First-principles data

formula & symmetry & functional & result \\
\hline
Ni3Li & Pmm2 & GGA-PBEsol & lowest zone-center optical phonon frequency (negative if imaginary) 129.1 cm-1 \\
Co4N3 & I4/mmm & GGA-PBEsol & atomic volume 8 Å³ per atom \\